Calculated properties

osbornite (TiN) by SCAN => density of states within about 0.2 eV of the Fermi level 0.405 states/eV per atom, mean Fermi velocity 7.327 10⁵ m/s
Pd7Co [I4/mmm] by HSE06 hybrid DFT => density of states within about 0.2 eV of the Fermi level 0.480 states/eV per atom, spin polarisation near the Fermi level -54.21 %, largest spin moment on one atom 2.579 μB
NiIr [P4/mmm] by DFT-LDA => density of states within about 0.2 eV of the Fermi level 1.068 states/eV per atom, mean Fermi velocity 4.166 10⁵ m/s
Sr2N2F [C2/c] by vdW-DF3-opt2 => density of states within about 0.2 eV of the Fermi level 0.333 states/eV per atom
Au2BaSi [Pmmn] by mBEEF => density of states within about 0.2 eV of the Fermi level 0.509 states/eV per atom
Al4PdRu3 [Pmmm] by r2SCAN+SOC => density of states within about 0.2 eV of the Fermi level 0.474 states/eV per atom
In4S3SeTe2 [R3m], fixed Sb4S3SeTe2 cell by r2SCAN+rVV10 => density of states within about 0.2 eV of the Fermi level 0.138 states/eV per atom
ZnAgSr [Imm2] by DFT (PBEsol) => density of states within about 0.2 eV of the Fermi level 0.604 states/eV per atom, shear modulus (Hill average) 18.01 GPa, Young's modulus (Hill average) 47.66 GPa, Drude plasma energy (mean over directions) 4.324 eV, resistivity times mean free path, ρλ (mean over directions) 15.99 10⁻¹⁶ Ω m², Poisson's ratio (Hill average) 0.323